Zr$_3$Si$_3$N$_8$ (space group No. 5) was studied in GGA-PBE (remark: doubtful), where its m$_h$* (harmonic average over directions) equals 1.417 m0. Within GGA-PBEsol, BaPbZr$_2$O$_6$ (space group No. 38) (remark: doubtful) is found to have a m$_h$* (harmonic average over directions) of 1.621 m0. Within r²SCAN, a 2D slab of Ga$_6$TeSe$_2$S$_3$ (+0.8% uniaxial strain along a shortest lattice vector) (remark: doubtful) is found to have a m$_h$* (harmonic average over directions) of 2.592 m0. Within GFN1-xTB (tight binding), Mo3WS8 (space group Imm2) (+1.5% uniaxial strain along [100], other dimensions held) (remark: doubtful: it relaxed to a cell whose proportions differ from the given one's by over 8%) is found to have a m$_h$* (harmonic average over directions) of 0.925 m0, an E$_{strain}$ of 1.953 meV atom⁻¹ and a longitudinal stress in uniaxial tension (+) or compression (−) of 2.324 GPa. Within GGA-PBE, WCrO$_6$ (space group No. 6) (remark: doubtful) is found to have a m$_h$* (harmonic average over directions) of 3.366 m0. LaScO3 (space group P3m1) (at 8 GPa) was studied in GGA-PBEsol (remark: doubtful), where its m$_h$* (harmonic average over directions) equals 2.176 m0. SnAsBr (space group No. 156) was studied in LDA (remark: doubtful: the gap is so narrow that the bands may be inverted), where its m$_h$* (harmonic average over directions) equals 0.236 m0. Within LDA, a sheet of PbO (+1% biaxial strain in its plane) is found to have a m$_h$* (harmonic average over directions) of 1.507 m0.